Computed values

According to r2SCAN, Ti2MnGa2 [P4/mbm, No. 127] has a Drude plasma frequency of 3.03 eV, a v_F,rms of 2.65 ×10⁵ m/s, a product of electrical resistivity ρ and carrier mean free path λ of 15.5 ×10⁻¹⁶ Ω m², a minimum plasma frequency of 2.60 eV, a maximum plasma frequency of 3.73 eV and a ρλ product along the best axis of 9.90 ×10⁻¹⁶ Ω m².

At the r2SCAN level, Zr9Re4P [P6_3/mmc, No. 194] shows a DOS at the Fermi level of 0.92 per eV per atom.

At the r2SCAN level, Y5Mg4Hf [P4/mmm, No. 123] shows an elastic tensor component C11 of 75.7 GPa, an elastic tensor component C12 of 26.8 GPa, an elastic tensor component C13 of 41.6 GPa, an elastic tensor component C33 of 53.9 GPa, an elastic tensor component C44 of 50.8 GPa and an elastic tensor component C66 of 35.0 GPa.

According to r2SCAN, Ca2Ag2F7 [C2/m] has an Ag 4d contribution to N(E_F) in states per eV per Ag atom of 0.88, a Ca 3d contribution to N(E_F) in states per eV per Ca atom of 0.008 and a F 2p contribution to N(E_F) in states per eV per F atom of 0.13.

At the r2SCAN+U shifted to the HSE06 gap level, Li2NiGe3O8 [P4332] shows a refractive index extrapolated to infinite wavelength of 1.82, a high-frequency dielectric constant of 3.32, a 589 nm refractive index of 1.84, an Abbe no. of 54, a direct absorption edge (α = 1 μm⁻¹) of 6.05 eV and a theoretical E_onset − E_g of 1.19 eV.

According to r2SCAN+rVV10, KTaSe3 [P6_3mc, No. 186] has an ε_2^inter(0.5 eV) of 1.4, an ε_2^inter(0.75 eV) of 3.4, an ε_2^inter(1 eV) of 4.2, an ε_2^inter(1.25 eV) of 2.8, an ε_2^inter(1.5 eV) of 3.9 and an ε_2^inter(2 eV) of 10.

At the r2SCAN+rVV10 level, Rb2YInI6 [R3, No. 146] shows an energy above the ground-state hull of 44 meV per atom, a cohesive energy of 3.15 eV/atom, a D_calc of 4.11 g cm⁻³ and an E_form (SOC) of -1.398 eV/atom.

According to r2SCAN+rVV10, TiSeO3F2 [P2_1/c, No. 14] has a shortest Se–O distance of 1.68 Å, a shortest Ti–F distance of 1.80 Å and a shortest Ti–O distance of 1.80 Å.

At the HSE06 level, SrPtPoO6 [P312] shows a theoretical bandgap energy of 2.31 eV.

At the r2SCAN+rVV10 level, BiAuS2 [R-3m] shows a shortest Au–S distance of 2.26 Å and a shortest Bi–S distance of 2.81 Å.

According to r2SCAN, V2FeGe [P21/m] has a principal EFG component V_zz at the Fe site of -2.74 ×10²¹ V/m², an iron electric field gradient (EFG) asymmetry parameter of 0.91, a principal EFG component V_zz at the Ge site of 4.08 ×10²¹ V/m², a germanium electric field gradient (EFG) asymmetry parameter of 0.55, a Ge quadrupolar coupling magnitude of 19.3 MHz and a highest NQR transition frequency for Ge of 3.14 MHz.

At the r2SCAN level, CeGaSbO6 [P-31c, No. 163] shows a ΔE to next CB of 0.00 eV, an effective mass of a hole (m*_h) of 2.4 m₀, a valence-band density-of-states effective mass of 9.3 m₀, a N_V (300 K) of 7.1e+20 cm⁻³ and a splitting of the top two valence bands of 0.07 eV.